Simulation summary

Task: estimate the r2SCAN result for RuTc3Y2 (P63/mmc, hexagonal).
Answer: formation energy from the elements -0.24 eV atom⁻¹

Task: estimate the r²SCAN+U result for V3Na2O7 (P-3, trigonal) (remark: the magnetic order is undecided).
Answer: magnetization M 0.25 μB per atom